Cd2PbRb2Se4 (space group C2/m) by GGA-PBEsol (remark: without LO-TO splitting) => ω_max(Γ) 199 1/cm
SnAlCuSe4 (space group I-4), +1% biaxial strain parallel to (001) by r²SCAN (remark: without LO-TO splitting) => ω_max(Γ) 343 1/cm